SnPbBa2O6 (P4/mmm) by r2SCAN meta-GGA (remark: doubtful: it includes the strain energy of another functional's geometry) → formation energy -2.23 eV/atom
SnTiHfSiO8 (Pmmm) by GGA-PBEsol → formation energy -2.61 eV/atom
Sr2ZrTiO6 (I4/m) by GGA-PBE → formation energy -3.21 eV/atom
ordered MoSe0.25Te1.75 (P3m1) by GGA-PBE (remark: doubtful: it includes the strain energy of another functional's geometry) → formation energy -0.26 eV/atom